DFT results

Within hybrid DFT (HSE06), CdLa<sub>3</sub>O in Pm-3m, No. 221 is found to have a wavenumber of the lowest-lying optical phonon at the Brillouin zone centre (negative if imaginary) of 74.54 cm-1. Within DFT (r2SCAN), ordered Ta<sub>0.5</sub>Nb<sub>0.5</sub>P in Pmm2, No. 25 (-1.5% (010) biaxial strain) is found to have a wavenumber of the lowest-lying optical phonon at the Brillouin zone centre (negative if imaginary) of 83.86 cm-1. Within DFT-PBEsol, Cu<sub>4</sub>SnAs<sub>10</sub> in R3m, No. 160 is found to have a wavenumber of the lowest-lying optical phonon at the Brillouin zone centre (negative if imaginary) of 38.39 cm-1. TaPt in Cmcm, No. 63 was studied in PET-OMat-S (machine-learned potential), where its wavenumber of the lowest-lying optical phonon at the Brillouin zone centre (negative if imaginary) equals 76.87 cm-1. TaRuGe in P-6m2, No. 187 was studied in hybrid DFT (HSE06), where its wavenumber of the lowest-lying optical phonon at the Brillouin zone centre (negative if imaginary) equals 120.0 cm-1. Within DFT (r2SCAN), Cu3Au-type HfPt<sub>3</sub> is found to have a wavenumber of the lowest-lying optical phonon at the Brillouin zone centre (negative if imaginary) of 113.0 cm-1. NaAgS in P4/nmm, No. 129 was studied in DFT-PBEsol (remark: doubtful), where its wavenumber of the lowest-lying optical phonon at the Brillouin zone centre (negative if imaginary) equals 27.91 cm-1. Within DFT (r2SCAN), Ir<sub>5</sub>Ni in P4/mmm, No. 123 is found to have a wavenumber of the lowest-lying optical phonon at the Brillouin zone centre (negative if imaginary) of 81.08 cm-1. Fe2Co3Ge in P-3m1 was studied in DFT-PBEsol, where its wavenumber of the lowest-lying optical phonon at the Brillouin zone centre (negative if imaginary) equals 157.4 cm-1. Within r2SCAN+D3(BJ), V<sub>3</sub>MoS<sub>5</sub>Se<sub>3</sub> in P3m1, No. 156 is found to have a wavenumber of the lowest-lying optical phonon at the Brillouin zone centre (negative if imaginary) of 19.54 cm-1. Within DFT-PBEsol, BaLaCoSe<sub>4</sub> in I4mm, No. 107 is found to have a wavenumber of the lowest-lying optical phonon at the Brillouin zone centre (negative if imaginary) of 46.91 cm-1. Within DFT (r2SCAN), SrRuTeO6 in P312 (-2.4% uniaxial strain along [0001]) is found to have a wavenumber of the lowest-lying optical phonon at the Brillouin zone centre (negative if imaginary) of 132.6 cm-1. MgHg<sub>3</sub>SSe<sub>2</sub>Te in Cm, No. 8 (+2.4% (100) biaxial strain) was studied in DFT (r2SCAN), where its wavenumber of the lowest-lying optical phonon at the Brillouin zone centre (negative if imaginary) equals 20.89 cm-1. double perovskite Sr2AlTaO6 in Fm-3m (+2% biaxial strain in the (110) plane) was studied in DFT (r2SCAN), where its wavenumber of the lowest-lying optical phonon at the Brillouin zone centre (negative if imaginary) equals 34.43 cm-1, its relative permittivity ε<sub>r</sub> (electronic contribution, averaged over directions) equals 4.012 and its directionally averaged long-wavelength refractive index equals 2.003. Within DFT-PBEsol, AgIn<sub>2</sub>SnBi in P3m1, No. 156 is found to have a wavenumber of the lowest-lying optical phonon at the Brillouin zone centre (negative if imaginary) of 57.67 cm-1. Within DFT (r2SCAN), Sr<sub>2</sub>Mg<sub>2</sub>HfScAu<sub>4</sub> in C222, No. 21 (using the Sr<sub>2</sub>Mg<sub>2</sub>HfScPt<sub>4</sub> cell parameters) is found to have a wavenumber of the lowest-lying optical phonon at the Brillouin zone centre (negative if imaginary) of 55.44 cm-1. Within DFT-PBEsol, MgZn2O3 in I-4m2 (at 6 GPa) is found to have a wavenumber of the lowest-lying optical phonon at the Brillouin zone centre (negative if imaginary) of 112.9 cm-1, a κ<sub>l</sub>,avg (300 K) of 30.75 W/(m·K), a phonon thermal conductivity perpendicular to the c-axis at 300 K of 34.16 W/(m·K) and an average lattice thermal conductivity of the isotopically pure crystal at 300 K of 33.37 W/(m·K). SrPb2Te3 in P-3m1 was studied in PET-OMAD-S (machine-learned potential), where its wavenumber of the lowest-lying optical phonon at the Brillouin zone centre (negative if imaginary) equals 46.38 cm-1. Within PBE0, Ba<sub>2</sub>MnTeO<sub>6</sub> in Fm-3m, No. 225 (+1.5% (001) biaxial strain) (remark: not the ground state) is found to have a wavenumber of the lowest-lying optical phonon at the Brillouin zone centre (negative if imaginary) of 85.71 cm-1. Within DFT (r2SCAN), SnSi<sub>4</sub>GeC<sub>4</sub> in Cm, No. 8 is found to have a wavenumber of the lowest-lying optical phonon at the Brillouin zone centre (negative if imaginary) of 108.8 cm-1. Within rVV10, PbZnS2 in Pmn21 (at 1 GPa) is found to have a wavenumber of the lowest-lying optical phonon at the Brillouin zone centre (negative if imaginary) of 20.54 cm-1. Within DFT (r2SCAN), ordered Ga<sub>0.2</sub>Al<sub>0.8</sub>N in Imm2, No. 44 (uniaxial [100] strain of +1%) is found to have a wavenumber of the lowest-lying optical phonon at the Brillouin zone centre (negative if imaginary) of 166.3 cm-1, a κ<sub>l</sub>,avg (300 K) of 110.2 W/(m·K) and an average lattice thermal conductivity of the isotopically pure crystal at 300 K of 113.9 W/(m·K). Within DFT-PBEsol, Na<sub>2</sub>BeGeSe<sub>3</sub>S in P1, No. 1 (+0.75% (001) biaxial strain) is found to have a wavenumber of the lowest-lying optical phonon at the Brillouin zone centre (negative if imaginary) of 61.89 cm-1, a relative permittivity ε<sub>r</sub> (electronic contribution, averaged over directions) of 5.785 and a directionally averaged long-wavelength refractive index of 2.405. ordered CuS0.25Se0.25Te0.5 in P3m1 was studied in DFT-PBEsol, where its wavenumber of the lowest-lying optical phonon at the Brillouin zone centre (negative if imaginary) equals 32.35 cm-1.